baddeleyite-type HfO2, N–Ti defect pair (NO–TiHf), charge +2, spin 1/2, on the O site with 3 Hf at a mean 2.08 Å, about C1 symmetry, nucleus: Hf with 7 O at 2.06 to 2.26 Å, 3.1 Å from the atom with the most spin by PBEsol on HSE06 geometries => N↑ − N↓ in the atom's Voronoi cell 0.008 electrons
wurtzite AlN (No. 186), Ca–Li defect pair (CaAl–LiAl), charge -2, spin 1/2, about Cs symmetry, nucleus: N with 2 Al at 1.83 Å, 1 Li at 2.07 Å and 1 Ca at 2.16 Å, with the most spin by HSE06 => ¹⁴N A-tensor eigenvalue of smallest magnitude -12.7 MHz, principal component of A(¹⁴N) with the second-largest magnitude -13.4 MHz, largest-magnitude principal component of the nitrogen-14 hyperfine interaction 96.1 MHz, core-polarization contribution to the ¹⁴N isotropic hyperfine coupling constant -35.8 MHz
amorphous Ga-Zn oxide (Ga:Zn = 1:1), O atom (bonded to 1 Ga and 2 Zn; 2.35 Å from the defect) at an O vacancy holding one H (charge -1; as H on metal; the missing O was bonded to 2 Ga and 2 Zn; nearest metals Ga at 1.7 Å, Zn at 2.1 Å, Ga at 2.3 Å, Zn at 2.4 Å and Zn at 2.8 Å) by r2SCAN (remark: such values missed their lab check; a learned potential made the glass; it may ionize in a larger cell; metals trap two of the electrons) => C_Q(¹⁷O) 4.62 MHz, EFG asymmetry parameter η 0.62
deposition of TiSi2(s) from TiCl4(g) and 2 Si3H8(g), releasing 2 SiCl2(g), 4 H2(g) and 2 SiH4(g) by rev-vdW-DF2 (remark: this method missed its lab check, putting depositions too far uphill) => electronic energy of reaction 2.00 eV, reaction Gibbs energy at 200 °C with all gaseous species at partial pressures of 1 bar -0.87 eV, reaction Gibbs energy at 300 °C with all gaseous species at partial pressures of 1 bar -1.40 eV, reaction Gibbs energy at 400 °C with all gaseous species at partial pressures of 1 bar -1.93 eV
clean TiN(100) surface, C atom (in C4H10N; bonded to 2 H, N and C; one of 2 alike) of the adsorbed product of the step SiH2(NEt2)2 → SiH2(NEt2)* + NEt2*, adsorbed at a surface density of 0.86 × 10¹⁴ per cm² by r2SCAN on r2SCAN+rVV10 geometries (remark: the program warned about the relaxation's electronic state; the product may have lower forms; the hole is probably overscreened in this small cell) => net Bader charge of the core-ionized carbon atom, core-hole charge included -0.71 e, adsorbate's uptake of Bader electrons in response to core ionisation (overstates the charge transfer) 0.53
cubic Y2O3 (Ia-3), Zr on Y's site next to a vacancy of Y, charge -1, spin 1/2, on the Y site with 6 O at a mean 2.28 Å and the Y site with 6 O at a mean 2.28 Å, about C1 symmetry, nucleus: O with 4 Y at 2.26 to 2.37 Å, 2.76 Å from the atom with the most spin by r2SCAN on HSE06 geometries (remark: this charge is never the stable one) => ¹⁷O quadrupolar coupling constant CQ -0.81 MHz, N↑ − N↓ in the atom's Voronoi cell 0.063 electrons
InP (No. 216), cleavage along the (100) plane, split across an interplanar gap of 1.48 Å, exposing phosphorus on one face and indium on the opposite face by r2SCAN => largest magnetic moment on any atom after rigid separation by 1.4 Å 0.13 μ_B, largest magnetic moment on any atom after rigid separation by 1.9 Å 0.20 μ_B, largest magnetic moment on any atom after rigid separation by 2.6 Å 0.24 μ_B, largest magnetic moment on any atom after rigid separation by 3.6 Å 0.16 μ_B
Si2H6 on silicon-terminated tetragonal MoSi2(112) with a pre-existing (CH3)3CN coverage of 2.4 per nm², cell cross-section 1.65 nm^2 by rev-vdW-DF2 (remark: this method missed its lab check on clean surfaces) => adsorbate binding energy (negative = attractive) -0.34 eV
beta-N4Si3, B–C defect pair (BSi–CSi), N↑ − N↓ equivalent to 2 μB at q = +1 and 1 μB at q = 0, higher-lying local minimum at q = 0 by DD-r2SCAN (remark: such values missed their lab check) => structural relaxation energy of the q = +1 state from the atomic positions of the q = 0 state 1.02 eV, HR factor, q = +1, starting at the q = 0 geometry 16, effective phonon energy at charge +1, +1/0 configuration coordinate 58 meV, structural relaxation energy of the q = 0 state from the atomic positions of the q = +1 state 1.16 eV, HR factor, q = 0, starting at the q = +1 geometry 17, effective phonon energy at charge 0, +1/0 configuration coordinate 64 meV
a free-standing (112) film of 7 cation layers cut from tetragonal (P42/nmc) Hf0.5Zr0.5O2, indexed on a 3.6 × 3.6 × 5.2 Å cell, Hf and Zr in alternate planes, bare by r2SCAN+rVV10 (remark: not checked against measurements; it may have no barrier to the lower form; only metastable) => magnitude of the in-plane cation–anion polar displacement at the film center 0.091 Å, magnitude of the relative cation–anion displacement along the surface normal in the middle of the slab 0.003 Å
reaction in which ClO⁻ in water oxidizes the silicon–silicon bond of the Si model cluster SiHF2-SiH3, reactants plus 3 explicit H2O, etchant conc. 1 M, multistep oxidative route by ωB97M-V/C-PCM//B3LYP-D4 (remark: this method missed its lab check; the change with temperature is unreliable; another path, with a much lower barrier, may be taken instead; a deeper minimum may come first, from which it would be higher; rough, as its top isn't a saddle; only the oxidant's O transfer was searched, and its Cl transfer may be much faster) => log10 of the Eyring rate constant per bond (s⁻¹) at 80 °C and 1 M etchant 6.9
W (No. 229), molybdenum impurity atom on the (110) facet, unreconstructed vicinal (5 4 -1) surface, steps along [1-11], terrace width 11.6 Å, one Mo per 8.2 Å of step length, Mo substituting for a surface-layer W atom at the foot of the step by RPBE on rescaled PBEsol geometries => magnetic moment on the Mo atom 0.0 μ_B
(101) face of alpha-cristobalite SiO2 with 2.4 O-bound trimethylsilyl groups and 2.4 OH groups per square nanometre, C atom (in a molecule with no bond to the surface; bonded to H and 2 C; one of 3 alike) of intact adsorbed pyridine, adsorbed at a surface density of 0.61 × 10¹⁴ per cm² by r2SCAN ΔSCF on r2SCAN+rVV10 geometries (remark: not checked against measurements; one of several forms of this termination) => C 1s core-electron binding-energy shift relative to C bonded to H and 2 C in pyridine vapor, mean over 3 such atoms -0.33 eV, initial-state part of the C 1s shift (relative to C bonded to H and 2 C in gaseous pyridine, a mean over 3 such atoms) 0.52 eV, final-state (screening) part of the C 1s shift (relative to C bonded to H and 2 C in gaseous pyridine, a mean over 3 such atoms) -0.85 eV
β-Ga2O3, Fe–H defect pair (Fe_Ga–H_i), charge 0, spin 2, on the Ga site with 6 O at a mean 2.00 Å, about C1 symmetry, nucleus: O with 1 H at 0.99 Å, 2 Ga at 1.90 to 2.07 Å and 1 Fe at 2.30 Å, 2.3 Å from the atom with the most spin by HSE06 => isotropic ¹⁷O hyperfine constant A_iso -10.3 MHz, anisotropic part b of the ¹⁷O hyperfine interaction (A∥ = a_iso + 2b) -1.44 MHz, ¹⁷O quadrupolar coupling constant CQ 5.49 MHz, EFG asymmetry parameter η 0.80, N↑ − N↓ in the atom's Voronoi cell 0.025 electrons, s-projected spin magnetization within the atom's PAW sphere 0.004 electrons
reaction acac* → CH3C(CH)O* + CH3CO* on Al-terminated NiAl(100), acac: acetylacetonate by harmonic transition-state theory on rev-vdW-DF2 (remark: this method missed its lab check on barriers; the barrier may be too low, as DFT didn't follow the whole path) => log10(k1/s⁻¹), forward step, T = 200 °C 9.3, log10(k1/s⁻¹), forward step, T = 300 °C 10.2, log10(k1/s⁻¹), forward step, T = 400 °C 10.8, log10 of the backward rate constant in site⁻¹ s⁻¹ at 300 °C and unit coverages 4.2
Ga_i near the a-Al2O3/a-InGa3Zn2O8 interface, 2.3 Å into the amorphous InGa3Zn2O8 from interface 1, bonded to 4 O at charge +3, Fermi level at the VBM of amorphous InGa3Zn2O8, against α-Ga by r2SCAN (remark: one site in one model; includes a wider rearrangement of the stack; not converged with the cell's size; an unsure charge correction; not checked against measurements) => formation energy, charge state +3 -6.49 eV